Simulation summary

gas-phase dissociative ionization e⁻ + GeCl2(NMe3) → GeCl(NMe3)⁺ + Cl + 2 e⁻ by CCSD(T)//ωB97X-D3(BJ) (remark: not checked against measurements) → thermodynamic threshold energy at 0 K 10.12 eV
the aqueous oxidation of the Si-H bond of SiH(NH2)2-H (a cluster model of hydrogen-rich nitride or polysilazane) by H2O2, 3 further explicit waters, etchant at 1 mol/L, multistep oxidation by ωB97M-V/SMD//B3LYP-D4 (remark: this method missed its lab check) → relative electronic energy of intermediate 3 (adduct, separated reactants as zero) -54.0 kJ mol⁻¹, fourth transition-state electronic energy relative to separated reactants (3×H transfer) -32.0 kJ mol⁻¹, ΔE_el for separated reactants → Int4 (adduct) -107.4 kJ mol⁻¹, electronic energy ΔE of the product complex referenced to the free reactants -533.6 kJ mol⁻¹
cubic BN (F-43m), substitutional Cu on the B site, total magnetic moment 2 μB for q = 0 and 1 μB for q = -1, metastable configuration at q = 0 by r2SCAN meta-GGA (remark: such values missed their lab check) → PL band width W(0 K) for electron capture by the 0 state 0.46 eV
amorphous ternary oxide containing gallium and zinc in a mole ratio of 1 to 1, O atom (bonded to 2 Ga and 1 Zn; 3.68 Å from the defect) at interstitial H (charge -1; as a hydroxyl; nearest metals Zn at 2.3 Å, Zn at 2.4 Å, Ga at 2.6 Å, Zn at 2.9 Å and Ga at 2.9 Å) by HSE06 on r2SCAN geometries (remark: such values missed their lab check; a learned potential made the glass; metals trap two of the electrons; includes a lasting rearrangement of the glass) → C_Q(¹⁷O) 5.72 MHz
β-Si3N4(0001) with 6.0 NH2 and 6.0 NH per nm², etch step (*N)2(*NH)SiF + HF(g) + H2O(g) → (*N)2SiF2···*NH2 + H2O(g) (HF adding across the Si-N back bond (to *NH), with H2O as the proton's relay), 1.50 nm² cell by HSE06-D3(BJ)//r2SCAN+rVV10 (remark: not checked against measurements) → total adsorption energy of both molecules before reaction, negative if bound -1.31 eV, reaction energy at infinite separation of both reactants and products 0.22 eV, reaction energy before product desorption, relative to the separated reactants -0.36 eV, E_des(product) 0.58 eV
reaction SiH3N(CH3)2* → N(CH3)2* + SiH3* on Si-terminated tetragonal WSi2(112) precovered with 4.0 N(CH3)2 per nm², periodic surface cell of 1.24 square nanometres by harmonic transition-state theory on RPBE//rev-vdW-DF2 (remark: only an estimate, as no saddle converged; may be too fast, as any rise to the separated fragments isn't counted) → log10 of the probability of reaction per impinging gas molecule at 300 °C, provided the layer does not block it -37.6
reaction MoCp2Cl2(g) + 2 chd(g) → Mo(s) + 2 C6H6(g) + 2 CpH(g) + 2 HCl(g), chd: 1,3-cyclohexadiene by optB88-vdW//rev-vdW-DF2 (remark: this method missed its lab check, putting depositions too far uphill) → reaction energy from total electronic energies 0.88 eV, reaction free energy at 200 °C with each gas at 1 bar -1.57 eV, reaction free energy at 300 °C with each gas at 1 bar -2.01 eV, reaction free energy at 400 °C with each gas at 1 bar -2.45 eV
Ge diffusing along the Σ11 (113)[1-10] STGB of fcc Ir by r2SCAN meta-GGA (remark: this method missed its lab check) → Q along [1-10] (formation + migration) 2.62 eV, Q along [33-2] (formation + migration) 3.43 eV, minimum activation energy over directions, referenced to bulk diffusion -0.88 eV, activation enthalpy of s·δ·D_gb relative to volume diffusion, lowest-energy direction -1.45 eV
4H-silicon carbide (No. 186), Au at an interstitial site (Au_i), 4H polytype, charge +2, spin 1/2, about Cs symmetry, nucleus: C with 4 Si at 1.88 to 1.89 Å, 2.86 Å from the atom with the most spin by r2SCAN on HSE06 geometries → integrated spin magnetization in the atom's Voronoi volume 0.037 electrons
monoclinic hafnium oxide (No. 14), In-In pair (In_Hf–In_Hf), charge -1, spin 1/2, about C1 symmetry, nucleus: O with 3 Hf at 2.04 to 2.15 Å, 2.74 Å from the atom with the most spin by DD-PBE0 on HSE06 geometries (remark: this charge is never the stable one) → ¹⁷O A_iso -9.43 MHz, ¹⁷O anisotropic hfi parameter (A∥ − a)/2 -9.40 MHz, ¹⁷O quadrupolar coupling constant C_Q -1.24 MHz, integrated spin magnetization in the atom's Voronoi volume 0.053 electrons
reaction Rh(C2H4)2(Cp)* → Rh(C2H4)(Cp)* + C2H4* on Rh(211) precovered with 11.2 H per nm², periodic surface cell of 1.78 square nanometres by harmonic transition-state theory on optB88-vdW//rev-vdW-DF2 (remark: the same calculation in rev-vdW-DF2 missed its lab check on clean surfaces' barriers; an adsorbate's ring lies on the surface, and has nearly left its metal; an adsorbed state may be short-lived; may be too fast, as any rise to the separated fragments isn't counted; further bonds break past the saddle) → 200 °C forward rate constant, log10(k/s⁻¹) 12.8, 300 °C forward rate constant, log10(k/s⁻¹) 12.8, 400 °C forward rate constant, log10(k/s⁻¹) 12.8
AlN(10-10) with 1 ML of OH on Al and 1 ML of H on N (1 ML = one per top-layer atom of that element), surface O atom (bonded to 2 H and Al; donating an H bond to F, donating an H bond to O; 0.1 Å above the adsorbate-free surface's top heavy atom) beside intact adsorbed WF6, adsorption density 1.08 nm⁻² by r2SCAN+rVV10 (remark: the surface is metastable, as it has a lower form; partly dissociated, with a bond stretched by over 18%; at best metastable, as a reacted form is lower; a bond of the surface opens) → minimum O–H bond length 0.99 Å, d_max(O–H) 1.04 Å, bonded O–Al distance 1.85 Å, H···F distance as donor D in D–H···F 1.56 Å, H···O distance as donor D in D–H···O 1.45 Å
amorphous In-Ga-Zn oxide (In:Ga:Zn = 5:1:3), Zn atom (neighbours O at 1.87, 1.87 and 1.98 Å; nearest metal In at 3.12 Å; 2.34 Å from the defect) at an O vacancy (charge +2; the missing O was bonded to 1 In and 3 Zn; nearest metals Zn at 2.2 Å, In at 2.2 Å, Zn at 2.3 Å, Zn at 2.3 Å and In at 2.8 Å) by HSE06 ΔSCF on r2SCAN geometries (remark: not checked against measurements; a learned potential made the glass; without the cell's charged background, about 0.2 eV higher per unit of positive charge) → Zn 2p binding energy relative to the average for zinc in the defect-free film 0.72 eV
(10-10) LaCl3 surface, reaction La* + SMe2(g) → La(SMe2)* at a top La atom (originally bonded to 8 Cl), in-plane supercell area: 1.96 nm2 by rev-vdW-DF2//r2SCAN+rVV10 (remark: not checked against measurements) → reaction energy ΔE for taking up the ligand -0.95 eV
amorphous ternary oxide containing gallium and zinc in a mole ratio of 1 to 5, 12 O atoms (those within 4 Å of the defect) at an O vacancy (charge 0; the missing O was bonded to 4 Zn; nearest metals Zn at 1.5 Å, Zn at 1.8 Å, Zn at 1.9 Å, Zn at 2.5 Å and Zn at 3.3 Å) by r2SCAN meta-GGA (remark: not checked against measurements; a learned potential made the glass) → mean initial-state ΔE_B(O 1s) relative to the same atoms with no defect 0.11 eV
reduced-density amorphous InGaZnO4 (ρ = 5.24 g cm⁻³), O atom (bonded to 2 In and 1 Ga; 2.86 Å from the defect) at an O vacancy with one H 2.8 Å away (charge -1; as H on metal; the missing O was bonded to 2 Ga and 2 Zn; the metals nearest to the vacant site are Ga at 1.5 Å, Ga at 1.6 Å, Zn at 2.5 Å, Zn at 2.8 Å and Ga at 3.6 Å) by LAK on r2SCAN geometries (remark: such values missed their lab check; a learned potential made the glass; metals trap two of the electrons, and in HSE06 such forms are almost never as stable as charge +1) → C_Q(¹⁷O) 4.22 MHz